Within r2SCAN, decohesion between adjacent (101̄1) planes in hexagonal Zr in P6₃/mmc (remark: this method missed its lab check; r2SCAN probably overstates the clean faces' magnetism; leaves out plastic flow and lattice trapping) is found to have a Griffith K_Ic for the least tough crack-front direction of 0.63 MPa m^0.5 and a maximum Griffith mode-I fracture toughness over crack-front directions of 0.64 MPa m^0.5.
Decohesion between adjacent (110) planes in cubic ZrN in Fm3̄m was studied in r2SCAN (remark: this method missed its lab check; r2SCAN probably overstates the clean faces' magnetism; leaves out plastic flow and lattice trapping), where its Griffith K_Ic for the least tough crack-front direction equals 1.33 MPa m^0.5 and its maximum Griffith mode-I fracture toughness over crack-front directions equals 1.40 MPa m^0.5.